Calculated properties

Formula, Space group, Case, Theory, Remark, Result
ZnBr2, "I4_1/acd, No. 142", self-localized electron, r²SCAN+rVV10, no self-trapped carrier was found, trapping energy 0.00 eV
SrLuCuS3, "Cmcm, No. 63", self-localized electron, r²SCAN, no self-trapped carrier was found, trapping energy 0.00 eV
MgCd2ZnO4, "Imma, No. 74", self-localized electron, r²SCAN, no self-trapped carrier was found, trapping energy 0.00 eV
Nb2NiRuSn2, I-42d, self-trapped electron, r²SCAN, no self-trapped carrier was found, trapping energy 0.00 eV
orthorhombic Ru2Si3, -, hole self-trapping, r²SCAN, no self-trapped carrier was found, trapping energy 0.00 eV
half-Heusler TmPtSb, -, hole self-trapping, r²SCAN, no self-trapped carrier was found, trapping energy 0.00 eV
sodalite-type Mg4P6N12S, -, self-localized electron, r²SCAN, -, trapping energy 0.05 eV; Ec − Et 2.62 eV; energy cost of the lattice distortion 2.57 eV; activation energy for hopping 0.05 eV
Ag2Ga2SeS3, "C2, No. 5", hole self-trapping, r²SCAN, no self-trapped carrier was found, trapping energy 0.00 eV
MgSiAsP, "I2_12_12_1, No. 24", self-localized electron, r²SCAN, no self-trapped carrier was found, trapping energy 0.00 eV
BaSi7P10, "P1, No. 1", hole self-trapping, r²SCAN, no self-trapped carrier was found, trapping energy 0.00 eV
ZnSnSbAs, "Cc, No. 9", hole self-trapping, r²SCAN+rVV10, no self-trapped carrier was found, trapping energy 0.00 eV
Mg2NbN3, C2/c, self-trapped electron, r²SCAN, no self-trapped carrier was found, trapping energy 0.00 eV